compound, case, method, remark, result
(101) surface of α-cristobalite SiO2 with Si-CH3 groups at a coverage of 4.9 nm⁻², "F atom (bonded to C of the surface) of reacted ClF3 (split into ClF (with no bond to the surface), CH3F (with CH3 from the slab, with no bond to the surface) and F (on Si)), coverage 0.61 per nm²", PBEsol ΔSCF on r2SCAN+rVV10 geometries, "its lab check passed, but had no case like this; other products may be lower", F 1s XPS binding energy referred to the vacuum level of the surface before adsorption and calibrated to a single measured peak 691.49 eV
hydroxylated α-Al2O3(0001) (15.3 bridging OH/nm²), "F atom (in F4Mo; bonded to Mo; accepting an H bond from O; one of 4 alike) of the adsorbed product of the step O-H* + O-MoF5* → (O)2MoF4* + HF (earlier: MoF6 binds at O-H and loses F as HF), coverage 0.73 per nm²", r2SCAN ΔSCF on r2SCAN+rVV10 geometries, "its lab check passed, but had no case like this; the product may have lower forms", F 1s XPS binding energy referred to the vacuum level of the surface before adsorption and calibrated to a single measured peak 688.23 eV
clean Ir(111), "F atom (bonded to N; one of 3 alike) of intact adsorbed NF3, coverage 0.98 per nm²", RPBE ΔSCF on r2SCAN+rVV10 geometries, "its lab check passed, but had no case like this; at best metastable, as a reacted form is lower", F 1s XPS peak position on a Fermi-referenced binding-energy scale calibrated with one measured line 685.60 eV
Cl-covered Si(100)-p(2×1) with all dimers doubly occupied (one Cl per dimer Si), "F atom (in F4Hf; bonded to Hf; one of 3 alike) of reacted HfF4 (turned into ClF4Hf (with Cl from the slab, on Si)), coverage 0.85 per nm²", r2SCAN ΔSCF on r2SCAN+rVV10 geometries, "its lab check passed, but had no case like this; other products may be lower", F 1s XPS binding energy referred to the vacuum level of the surface before adsorption and calibrated to a single measured peak 690.27 eV
monoclinic HfO2(-111) fluorinated to 18.3 F atoms/nm², "surface F atom (bonded to Hf; 0.5 Å below the adsorbate-free surface's top heavy atom) beside intact adsorbed EtSH, coverage 0.76 per nm²", HSE06 ΔSCF on r2SCAN+rVV10 geometries, "its lab check passed, but had no case like this; the surface is metastable, as it has a lower form; a bond of the surface opens", F 1s XPS binding energy referred to the vacuum level of the surface before adsorption and calibrated to a single measured peak 691.15 eV
β-Si3N4(0001) with 6.0 F and 6.0 NH per nm², "surface F atom (bonded to Al of the adsorbate; accepting an H bond from N; 0.8 Å above the adsorbate-free surface's top heavy atom) beside reacted AlMe3 (split into C2H6AlF (with F from the slab, with no bond to the surface) and CH3 (on Si)), coverage 0.67 per nm²", PBEsol ΔSCF on r2SCAN+rVV10 geometries, "its lab check passed, but had no case like this; other products may be lower", F 1s XPS binding energy referred to the vacuum level of the surface before adsorption and calibrated to a single measured peak 690.67 eV
clean Mo(110), "F atom (bonded to 2 Mo of the surface) of the adsorbed product of the step WF5* → WF4* + F* (earlier: WF6 dissociates at its bond to F), coverage 0.89 per nm²", r2SCAN ΔSCF on r2SCAN+rVV10 geometries, "its lab check passed, but had no case like this; the product may have lower forms", F 1s XPS peak position on a Fermi-referenced binding-energy scale calibrated with one measured line 684.14 eV
bare Ru(0001), "F atom (in F5W; bonded to W, and to Ru of the surface; F-W 1.97 Å, F-surface Ru 2.21 Å; one of 2 alike) of the adsorbed product of the step WF6 → WF5* + F*, coverage 0.99 per nm²", RPBE ΔSCF on r2SCAN+rVV10 geometries, "its lab check passed, but had no case like this; the product may have lower forms", F 1s XPS peak position on a Fermi-referenced binding-energy scale calibrated with one measured line 684.39 eV